Q: What does harmonic transition-state theory on rev-vdW-DF2 give for *CH3C(CH)CH2 + *O → *CH2C(CH)CH2 + *OH on Ru(10-15) (remark: this method missed its lab check on barriers)?
A: The 200 °C forward rate constant per site at unit coverages, log10(k/s⁻¹) is -1.8, the 300 °C forward rate constant per site at unit coverages, log10(k/s⁻¹) is 0.6, the 400 °C forward rate constant per site at unit coverages, log10(k/s⁻¹) is 2.4 and the log10 of the reverse reaction rate per site in s⁻¹ at unit coverages and 300 °C is -1.7.

Task: estimate the harmonic transition-state theory on RPBE//rev-vdW-DF2 result for the reaction CH3N(CH)CH3* → CH3N(C)CH3* + H* on Al/Rh-terminated RhAl(110).
Answer: log10(k_f/s⁻¹) at 200 °C 7.6, log10(k_f/s⁻¹) at 300 °C 8.6, log10(k_f/s⁻¹) at 400 °C 9.2 and log10 of the reverse reaction rate per site in s⁻¹ at unit coverages and 300 °C 4.5

Task: estimate the harmonic transition-state theory on RPBE//rev-vdW-DF2 result for *CH3C(CH)O + *O → *CH3C(C)O + *OH on Co(0001).
Answer: 200 °C forward rate constant per site at unit coverages, log10(k/s⁻¹) 0.4, 300 °C forward rate constant per site at unit coverages, log10(k/s⁻¹) 2.6, 400 °C forward rate constant per site at unit coverages, log10(k/s⁻¹) 4.2 and log10 of the reverse reaction rate per site in s⁻¹ at unit coverages and 300 °C 5.1

Task: estimate the harmonic transition-state theory on optB88-vdW//rev-vdW-DF2 result for the PH2* → PH* + H* step on the Si-terminated IrSi(011) slab (axes b < a < c) (remark: the same calculation in rev-vdW-DF2 missed its lab check on barriers).
Answer: log10(k_f/s⁻¹) at 200 °C 7.3, log10(k_f/s⁻¹) at 300 °C 8.3, log10(k_f/s⁻¹) at 400 °C 9.1 and log10 of the reverse reaction rate per site in s⁻¹ at unit coverages and 300 °C 7.5

Q: What does harmonic transition-state theory on rev-vdW-DF2 give for *Ir(C2H5)(CO)3 + *H → *Ir(CO)3 + *C2H6 on Ir(111) (remark: this method missed its lab check on barriers; a ligand is bound by another atom than usual; the barrier may be far too high, as the path may not begin at the reactant's lowest pose; only an estimate, as no saddle converged)?
A: The 200 °C forward rate constant per site at unit coverages, log10(k/s⁻¹) is 1.2, the 300 °C forward rate constant per site at unit coverages, log10(k/s⁻¹) is 3.4 and the 400 °C forward rate constant per site at unit coverages, log10(k/s⁻¹) is 4.9.

Task: estimate the harmonic transition-state theory on optB88-vdW//rev-vdW-DF2 result for the reaction Al(N(CH3)2)(EtCp)* → Al(EtCp)* + N(CH3)2* on Al-terminated RuAl(100) (remark: the same calculation in rev-vdW-DF2 missed its lab check on barriers).
Answer: log10(k_f/s⁻¹) at 200 °C 3.6, log10(k_f/s⁻¹) at 300 °C 5.4, log10(k_f/s⁻¹) at 400 °C 6.7 and log10 of the reverse reaction rate per site in s⁻¹ at unit coverages and 300 °C 13.1

Q: What does harmonic transition-state theory on optB88-vdW//rev-vdW-DF2 give for breakdown of BH2OH already adsorbed on tungsten (110) into BH2* and OH* (remark: the same calculation in rev-vdW-DF2 missed its lab check on barriers)?
A: The log10(k_f/s⁻¹) at 200 °C is 6.9, the log10(k_f/s⁻¹) at 300 °C is 8.1, the log10(k_f/s⁻¹) at 400 °C is 8.9, the log10 of the reverse reaction rate per site in s⁻¹ at unit coverages and 300 °C is 5.3 and the common logarithm of the reaction probability per molecule striking the surface from the gas at 300 °C is 0.0.

Q: What does harmonic transition-state theory on rev-vdW-DF2 give for the reaction CH3NCH* → CH3NC* + H* on Co/Si-terminated CoSi(100) (remark: this method missed its lab check on barriers)?
A: The log10(k_f/s⁻¹) at 200 °C is 5.6, the log10(k_f/s⁻¹) at 300 °C is 7.2, the log10(k_f/s⁻¹) at 400 °C is 8.4 and the log10 of the reverse reaction rate per site in s⁻¹ at unit coverages and 300 °C is 7.0.

Task: estimate the harmonic transition-state theory on r²SCAN+rVV10//rev-vdW-DF2 result for cyclo[CCCH(O)CHCHCH]* → cyclo[CCCCH(O)CHCH]* + H* on Mo(321) (remark: the same calculation in rev-vdW-DF2 missed its lab check on barriers).
Answer: log10(k_f/s⁻¹) at 200 °C 4.4, log10(k_f/s⁻¹) at 300 °C 5.9, log10(k_f/s⁻¹) at 400 °C 7.0 and log10 of the reverse reaction rate per site in s⁻¹ at unit coverages and 300 °C 3.9

Task: estimate the harmonic transition-state theory on optB88-vdW//rev-vdW-DF2 result for the elementary step CHCOH* + * → CCOH* + H* on Rh(211) (remark: the same calculation in rev-vdW-DF2 missed its lab check on barriers).
Answer: log10(k_f/s⁻¹) at 200 °C 10.0, log10(k_f/s⁻¹) at 300 °C 10.6, log10(k_f/s⁻¹) at 400 °C 11.0, log10 of the reverse reaction rate per site in s⁻¹ at unit coverages and 300 °C 7.9 and common logarithm of the reaction probability per molecule striking the surface from the gas at 300 °C 0.0

Q: What does harmonic transition-state theory on optB88-vdW//rev-vdW-DF2 give for the elementary step Hf(NH2)Cl4* → HfCl4* + NH2* on HfN(100) with mixed Hf/N termination (remark: the same calculation in rev-vdW-DF2 missed its lab check on barriers; the program warned about an electronic state)?
A: The log10(k_f/s⁻¹) at 200 °C is 1.4, the log10(k_f/s⁻¹) at 300 °C is 3.4, the log10(k_f/s⁻¹) at 400 °C is 4.8 and the log10 of the reverse reaction rate per site in s⁻¹ at unit coverages and 300 °C is 5.5.

Task: estimate the harmonic transition-state theory on optB88-vdW//rev-vdW-DF2 result for the reaction Al(N(CH3)2)2* + Ti(CH3)Cl3* → Al(N(CH3)2)2Cl* + Ti(CH3)Cl2* on Al-terminated γ-TiAl(110) (remark: the same calculation in rev-vdW-DF2 missed its lab check on barriers; close to its periodic image, so may depend on the cell's size; a lower minimum lies just before the saddle).
Answer: 200 °C forward rate constant per site at unit coverages, log10(k/s⁻¹) 7.6, 300 °C forward rate constant per site at unit coverages, log10(k/s⁻¹) 8.5 and 400 °C forward rate constant per site at unit coverages, log10(k/s⁻¹) 9.2

Q: What does harmonic transition-state theory on r²SCAN+rVV10//rev-vdW-DF2 give for the SiCl2CH3* → CH3* + SiCl2* step on ruthenium/silicon-terminated CsCl-type RuSi(110) (remark: the same calculation in rev-vdW-DF2 missed its lab check on barriers)?
A: The log10(k_f/s⁻¹) at 200 °C is -0.5, the log10(k_f/s⁻¹) at 300 °C is 1.7, the log10(k_f/s⁻¹) at 400 °C is 3.3 and the log10 of the reverse reaction rate per site in s⁻¹ at unit coverages and 300 °C is 8.7.

Q: What does harmonic transition-state theory on r²SCAN+rVV10//rev-vdW-DF2 give for the reaction of surface-bound Mo(NH)Cl3 with one hydrogen adatom that leaves Mo(NH)Cl2 and HCl adsorbed on the Mo/N-terminated (001) face of beta-phase Mo2N (remark: the same calculation in rev-vdW-DF2 missed its lab check on barriers; the program warned about an electronic state; the saddle is mainly another motion than the bond's breaking)?
A: The 200 °C forward rate constant per site at unit coverages, log10(k/s⁻¹) is -17.0, the 300 °C forward rate constant per site at unit coverages, log10(k/s⁻¹) is -11.5, the 400 °C forward rate constant per site at unit coverages, log10(k/s⁻¹) is -7.6 and the log10 of the reverse reaction rate per site in s⁻¹ at unit coverages and 300 °C is 6.3.

Q: What does harmonic transition-state theory on rev-vdW-DF2 give for the elementary step CH3NCH2* → CH3N* + CH2* on NiSi(111) with mixed Ni/Si termination (remark: this method missed its lab check on barriers)?
A: The log10(k_f/s⁻¹) at 200 °C is 2.1, the log10(k_f/s⁻¹) at 300 °C is 4.2, the log10(k_f/s⁻¹) at 400 °C is 5.7, the log10 of the reverse reaction rate per site in s⁻¹ at unit coverages and 300 °C is 1.0 and the common logarithm of the reaction probability per molecule striking the surface from the gas at 300 °C is 0.0.

Task: estimate the harmonic transition-state theory on rev-vdW-DF2 result for *MoO2I2 → *MoO2I + *I on t-MoSi2(112) (tetragonal phase, Si-terminated) (remark: this method missed its lab check on barriers; the surface itself rearranges; the barrier may be too low, as DFT didn't follow the whole path).
Answer: log10(k_f/s⁻¹) at 200 °C 11.9, log10(k_f/s⁻¹) at 300 °C 12.0, log10(k_f/s⁻¹) at 400 °C 12.1 and log10 of the reverse reaction rate per site in s⁻¹ at unit coverages and 300 °C 2.7

Task: estimate the harmonic transition-state theory on RPBE//rev-vdW-DF2 result for O2* → 2 O* on Co/Si-terminated CoSi2(110) (remark: it probably has a faster way to split).
Answer: log10(k_f/s⁻¹) at 200 °C 12.7, log10(k_f/s⁻¹) at 300 °C 12.7, log10(k_f/s⁻¹) at 400 °C 12.8, log10 of the reverse reaction rate per site in s⁻¹ at unit coverages and 300 °C -23.8 and common logarithm of the reaction probability per molecule striking the surface from the gas at 300 °C 0.0

Task: estimate the harmonic transition-state theory on r²SCAN+rVV10//rev-vdW-DF2 result for the reaction N(CH3)2* → CH3NCH2* + H* on Al/Sc-terminated Al3Sc(111) (remark: the same calculation in rev-vdW-DF2 missed its lab check on barriers).
Answer: log10(k_f/s⁻¹) at 200 °C 5.5, log10(k_f/s⁻¹) at 300 °C 6.8, log10(k_f/s⁻¹) at 400 °C 7.7 and log10 of the reverse reaction rate per site in s⁻¹ at unit coverages and 300 °C 1.1

Task: estimate the harmonic transition-state theory on optB88-vdW//rev-vdW-DF2 result for the reaction Ti(CH3CH(CH3)OH)(CH3CH(CH3)O)2(NH2)* → Ti(CH3CH(CH3)O)2(NH2)* + CH3CH(CH3)OH* on N/Ti-terminated TiN(100) (remark: the same calculation in rev-vdW-DF2 missed its lab check on barriers).
Answer: log10(k_f/s⁻¹) at 200 °C 7.9, log10(k_f/s⁻¹) at 300 °C 8.9, log10(k_f/s⁻¹) at 400 °C 9.6 and log10 of the reverse reaction rate per site in s⁻¹ at unit coverages and 300 °C 11.4

Task: estimate the harmonic transition-state theory on r²SCAN+rVV10//rev-vdW-DF2 result for the reaction NH3* + I* → NH2* + HI* on Si-terminated ZrSi2(021) (axes c < a < b) (remark: the same calculation in rev-vdW-DF2 missed its lab check on barriers).
Answer: 200 °C forward rate constant per site at unit coverages, log10(k/s⁻¹) -1.3, 300 °C forward rate constant per site at unit coverages, log10(k/s⁻¹) 1.2, 400 °C forward rate constant per site at unit coverages, log10(k/s⁻¹) 2.9 and log10 of the reverse reaction rate per site in s⁻¹ at unit coverages and 300 °C 8.3

Task: estimate the harmonic transition-state theory on optB88-vdW//rev-vdW-DF2 result for CuI* + Si* → Cu* + SiI* on Cu(111) (remark: the same calculation in rev-vdW-DF2 missed its lab check on barriers; only an estimate, as no saddle converged).
Answer: 200 °C forward rate constant per site at unit coverages, log10(k/s⁻¹) 9.5, 300 °C forward rate constant per site at unit coverages, log10(k/s⁻¹) 10.1, 400 °C forward rate constant per site at unit coverages, log10(k/s⁻¹) 10.6 and log10 of the reverse reaction rate per site in s⁻¹ at unit coverages and 300 °C 13.1

Q: What does harmonic transition-state theory on optB88-vdW//rev-vdW-DF2 give for the surface reaction SiIN(C(CH3)(NCH(CH3)2))(CH(CH3)2)(ads) → SiN(C(CH3)(NCH(CH3)2))(CH(CH3)2)(ads) + I(ads) on NiSi2(111) (Si termination) (remark: the same calculation in rev-vdW-DF2 missed its lab check on barriers)?
A: The log10(k_f/s⁻¹) at 200 °C is 9.5, the log10(k_f/s⁻¹) at 300 °C is 10.0, the log10(k_f/s⁻¹) at 400 °C is 10.5 and the log10 of the reverse reaction rate per site in s⁻¹ at unit coverages and 300 °C is 8.1.

Task: estimate the harmonic transition-state theory on rev-vdW-DF2 result for splitting of chemisorbed Ta(CH3)Cl into adsorbed Ta(CH3) and a chlorine adatom on Al-terminated Al3Ta(110) (remark: this method missed its lab check on barriers).
Answer: log10(k_f/s⁻¹) at 200 °C 4.1, log10(k_f/s⁻¹) at 300 °C 5.6, log10(k_f/s⁻¹) at 400 °C 6.6 and log10 of the reverse reaction rate per site in s⁻¹ at unit coverages and 300 °C 11.4

Task: estimate the harmonic transition-state theory on optB88-vdW//rev-vdW-DF2 result for the reaction Ti(CH3NCH2)(N(CH3)2)3* → Ti(N(CH3)2)3* + CH3NCH2* on Si-terminated TiSi(210) (axes b < c < a) (remark: the same calculation in rev-vdW-DF2 missed its lab check on barriers; the barrier may be too low, as DFT didn't follow the whole path).
Answer: log10(k_f/s⁻¹) at 200 °C 8.8, log10(k_f/s⁻¹) at 300 °C 9.8, log10(k_f/s⁻¹) at 400 °C 10.5 and log10 of the reverse reaction rate per site in s⁻¹ at unit coverages and 300 °C 2.0